Computed values

TS1 of aqueous Si-Si oxidation by ClO⁻ in the Si cluster model SiH(OH)2-SiH3 (3 further explicit waters, etchant at 1 mol/L, multistep oxidation; at this point: Si-O forms) was studied in B3LYP-D4/C-PCM, where its Si-Si distance (bond to the leaving group) equals 2.352 Å, its magnitude of the imaginary frequency equals 68 cm-1, its Si-O distance (forming bond) equals 2.827 Å and its angle between the forming bond and the bond to the leaving group equals 75 degrees.

Within B3LYP-D4/C-PCM, the first transition state in the aqueous oxidation of the Si-Si bond of SiH(SiH3)F-SiH3 (a cluster model of silicon) by H2O2 with HCl (3 further explicit waters, etchant at 1 mol/L, its parts already together, multistep oxidation; at this point: Si-O forms and H transfer) is found to have a Si-Si distance (bond to the leaving group) of 2.352 Å, a magnitude of the imaginary frequency of 417 cm-1, a Si-O distance (forming bond) of 2.053 Å and an angle between the forming bond and the bond to the leaving group of 92 degrees.

the second transition state in the aqueous oxidation of the Si-Si bond of Si(OH)2-Si on an edge of a ten-atom cage cut from silicon and capped with H, as on a (100) face (a cluster model of silicon) by H2O2 with HCl (3 further explicit waters, etchant at 1 mol/L, its parts already together, multistep oxidation; at this point: H transfer) was studied in B3LYP-D4/C-PCM, where its Si-Si distance (bond to the leaving group) equals 2.350 Å and its magnitude of the imaginary frequency equals 306 cm-1.

Within B3LYP-D4/C-PCM, the second intermediate in the aqueous cleavage of the Si-Si bond of Si(SiH3)(OH)2-SiH3 (a cluster model of silicon) by HF2⁻ (4 further explicit waters, etchant at 1 mol/L, associative path; at this point: adduct) is found to have a Si-Si distance (bond to the leaving group) of 2.357 Å, a Si-F distance (new bond) of 1.879 Å and an angle between the new bond and the bond to the leaving group of 84 degrees.

Within B3LYP-D4/C-PCM, the first transition state in the aqueous oxidation of the Si-Si bond of SiHF-Si on an edge of a ten-atom cage cut from silicon and capped with H, as on a (100) face (a cluster model of silicon) by ClO⁻ (3 further explicit waters, etchant at 1 mol/L, multistep oxidation; at this point: Si-O forms) is found to have a Si-Si distance (bond to the leaving group) of 2.342 Å, a magnitude of the imaginary frequency of 40 cm-1, a Si-O distance (forming bond) of 2.677 Å and an angle between the forming bond and the bond to the leaving group of 88 degrees.

the second intermediate in the aqueous cleavage of the Si-Si bond of SiH(SiH3)2-SiH3 (a cluster model of silicon) by HF2⁻ (2 further explicit waters, etchant at 1 mol/L, associative path; at this point: with the bond broken and a new group on the center) was studied in B3LYP-D4/C-PCM, where its Si-Si distance (bond to the leaving group) equals 3.687 Å, its Si-F distance (new bond) equals 1.681 Å and its angle between the new bond and the bond to the leaving group equals 170 degrees.

Within B3LYP-D4/C-PCM, the first transition state in the aqueous cleavage of the Si-Si bond of Si(NH2)3-SiH3 (a cluster model of silicon-rich nitride) by OH⁻ (3 further explicit waters, etchant at 1 mol/L, associative path; at this point: Si-O forms) is found to have a Si-Si distance (bond to the leaving group) of 2.337 Å, a magnitude of the imaginary frequency of 99 cm-1, a Si-O distance (forming bond) of 2.496 Å and an angle between the forming bond and the bond to the leaving group of 75 degrees.

the third transition state in the aqueous cleavage of the Si-Si bond of SiH2(NH2)-SiH3 (a cluster model of silicon-rich nitride) by HF (3 further explicit waters, etchant at 1 mol/L, associative path; at this point: Si-Si breaks) was studied in B3LYP-D4/C-PCM, where its Si-Si distance (bond to the leaving group) equals 3.207 Å and its magnitude of the imaginary frequency equals 88 cm-1.